Within hybrid DFT (HSE06), a (11-20) slab of AuSnAs (~8 Å thick, indexed on the ordered crystal's axes, outermost Au replaced by Ag) is found to have a DOS within ~0.2 eV of E<sub>F</sub> of 0.382 states/eV per atom.

The (10-10) surface of LaNi2Ga (P63/mmc) (3.6 Å film) was studied in DFT-PBEsol, where its DOS within ~0.2 eV of E<sub>F</sub> equals 0.830 states/eV per atom.

Hf<sub>6</sub>PdGa<sub>2</sub>(10-10) (P-62m, hexagonal) (20.2-Å-thick slab) was studied in mBEEF, where its DOS within ~0.2 eV of E<sub>F</sub> equals 1.007 states/eV per atom.

LaCo2Ga5 (Immm) was studied in r2SCAN+rVV10, where its DOS within ~0.2 eV of E<sub>F</sub> equals 0.501 states/eV per atom.

Pt<sub>4</sub>Cu(10-11) (R-3m, rhombohedral) (7.1-Å-thick slab) was studied in DFT (r2SCAN), where its DOS within ~0.2 eV of E<sub>F</sub> equals 1.409 states/eV per atom.

AgSn<sub>4</sub>Se<sub>5</sub>(110) (I4/m, tetragonal) (13.0-Å-thick slab) was studied in r2SCAN+SOC, where its DOS within ~0.2 eV of E<sub>F</sub> equals 0.328 states/eV per atom.

MgCoB (P4/nmm, tetragonal) was studied in hybrid DFT (HSE06), where its DOS within ~0.2 eV of E<sub>F</sub> equals 0.150 states/eV per atom.

MgLaPd2Al (P4/nmm) was studied in r2SCAN+rVV10, where its DOS within ~0.2 eV of E<sub>F</sub> equals 0.588 states/eV per atom.